DFT results

| Compound | Space group | Theory | Estimated E_C − E_5d(Ce³⁺) [eV] |
|---|---|---|---|
| Ga3LaBaO7 | #35 | PBEsol, at the ground state's structure | -0.56 |
| YSc3O6 | Ia-3 | PBEsol, at the ground state's structure | 0.18 |
| Ba2Mg2P2O11Se | #14 | r2SCAN+U, at the ground state's structure | 0.93 |
| Ga3LaCaO7 | #35 | r2SCAN+U, at the ground state's structure | -0.26 |
| Ba2As2O7 | #2 | r2SCAN+U, at the ground state's structure | 0.13 |
| Sr2Ca(PO4)2 | R-3m | r2SCAN+U, at the ground state's structure | 1.27 |
| double perovskite Ba2YSbO6 | Fm-3m | PBEsol, at the ground state's structure | -0.59 |
| Al5Gd3O12 garnet | - | PBEsol, at the ground state's structure | 0.58 |
| CaH2P2O7 | C2/c | r2SCAN+U, at the ground state's structure | 1.79 |
| InY3O6 | #148 | r2SCAN+U, at the ground state's structure | -0.40 |
| Mg2La2GeO7 | #113 | r2SCAN+U, at the ground state's structure | 0.07 |
| GdTl3I6 | #14 | PBEsol, at the ground state's structure | 0.85 |
| Al5La3O12 garnet | - | r2SCAN+U, at the ground state's structure | 0.24 |
| ZnCaSi2O6 clinopyroxene | - | r2SCAN+U, at the ground state's structure | 0.73 |
| Gd4CaO7 | #2 | PBEsol, at the ground state's structure | 0.39 |
| NaYI4 | P2/c | r2SCAN+U, at the ground state's structure | 0.82 |